Simulation summary

Within HISS, Fe3Al4 [I4/mmm, #139] is found to have a DOS within ~0.2 eV of EF of 0.224 states/eV per atom, a degree of spin polarisation around EF of -6.82 % and a max. atomic spin moment ms of 2.644 μ_B. The (1 1 0) surface of PdAl4Si [I41/amd, #141] (film 10.5 angstroms in thickness) was studied in r2SCAN+SOC (remark: doubtful), where its DOS within ~0.2 eV of EF equals 0.322 states/eV per atom.